Task: estimate the DFT (r2SCAN) result for slip by 1/6[11-2] on the (111) plane in BN (F-43m, cubic) (glide set, free-hole concentration of 10×10²⁰ cm⁻³).
Answer: slip vector length 1.474 Å

Task: estimate the DFT (r2SCAN) result for slip by 1/6[11-2] on the (111) plane in Ir (Fm-3m, cubic) (biaxially compressed by 2% in the plane).
Answer: slip vector length 1.538 Å

Q: What does DFT (r2SCAN) give for slip by 1/3[2-1-10] on the (0001) plane in AlN (P63mc, hexagonal) (on the shuffle plane)?
A: The slip vector length is 3.107 Å.

Task: estimate the DFT (r2SCAN) result for slip by 1/3[-12-10] on the (10-10) plane in InN (P63mc, hexagonal) (interplanar spacing 2.05 Å at the slip plane, free-electron concentration 2×10²⁰ cm⁻³).
Answer: slip vector length 3.548 Å

Q: What does DFT (r2SCAN) give for slip by 1/2[110] on the (001) plane in Rh (Fm-3m, cubic)?
A: The slip vector length is 2.688 Å.

Task: estimate the DFT (r2SCAN) result for slip by 1/3[-12-10] on the (10-10) plane in SiC (P63mc, hexagonal) (cut through the narrow interlayer gap, 0.89 Å wide).
Answer: slip vector length 3.075 Å

Q: What does DFT (r2SCAN) give for slip by 1/2[110] on the (001) plane in CdTe (F-43m, cubic) (glide plane in the 1.64 Å interlayer gap)?
A: The slip vector length is 4.637 Å.

Task: estimate the DFT (r2SCAN) result for slip by 1/3[1-100] on the (0001) plane in Ti (P63/mmc, hexagonal).
Answer: slip vector length 1.695 Å